compound & symmetry & system & functional & remark & result \\
\hline
IrNi & P4/mmm & - & HSE03 & - & calculated energy band gap 0.00 eV \\
BiTl₂YSeS₃ & Pm, No. 6 & - & DFT-PBEsol & - & cell volume per atom 26.4 A^3/atom \\
SnSrTl₂Te₄ & I-42m, No. 121 & - & HSE12s & without LO-TO splitting & highest optical phonon frequency at Γ 182 cm⁻¹ \\
Mo₂ZrO₈ & Pmn2₁, No. 31 & +2% uniaxial strain along [001], other dimensions held & DFT-r2SCAN & - & frequency of the lowest Γ-point optical mode (negative values denote imaginary frequencies) 38.07 cm⁻¹; average electronic part of the relative permittivity 3.412; directionally averaged long-wavelength refractive index 1.847 \\
Nb₂LiNaO₆ & R3, No. 146 & - & DFT-PBEsol & - & low-frequency dielectric constant 19.5 \\
HfNbCSn & P-6m2, No. 187 & - & DFT-PBEsol & - & bulk modulus B 164 GPa \\
CuAu-ordered Ga₂AsSb & - & - & DFT-PBEsol & - & cell volume per atom 25.6 A^3/atom \\
Lu3NbO7 & Cmcm & - & DFT-r2SCAN & - & theoretical density 8.827 g/cc; mean NN distance 2.063 Å; cell length a 10.36 Å; lattice parameter b 7.208 Å; c 7.354 Å; average first-shell bond length around the Lu site 2.299 Å \\
Sn₄CuPd₂ & R-3m, No. 166 & +0.8% biaxial strain in the (10-10) plane & MACE-MPA-0 (machine-learned potential) & - & frequency of the lowest Γ-point optical mode (negative values denote imaginary frequencies) 46.14 cm⁻¹ \\
In₄AsP₃ & Pm-3m, No. 221 & +1% uniaxial strain along [110] & DFT-HSE06 & without LO-TO splitting & highest optical phonon frequency at Γ 260 cm⁻¹ \\
ZrNbMoIr & F-43m & - & DFT-PBEsol & - & resistivity ρ at 300 K 16.7 μΩ·cm \\
cubic TaKO₃ & - & +2% uniaxial strain along [111], other dimensions held & rev-vdW-DF2 & - & energy difference ΔE with respect to the unstrained lattice 5.515 meV atom⁻¹; tension-positive uniaxial stress 6.493 GPa \\